Simulation summary

beta-trisilicon tetranitride (space group P6_3/m, no. 176), (Mg_Si + H_i) complex, charge -1, C1 symmetry, local vibrational mode: the 2nd highest of 3 found about its light atoms, a bend or wag of H across its bond to N by PBEsol at r²SCAN's lattice (remark: further local modes may be missing) → harmonic vibrational frequency 1320 cm-1
hafnium dioxide (space group Pca2_1, no. 29), (N_O + H_i) complex, charge 0, at a 3-fold site of O, C1 symmetry, local vibrational mode: the 2nd highest of 3, a bend or wag of H across its bond to N by RPBE at r²SCAN's lattice → harmonic vibrational frequency 929 cm-1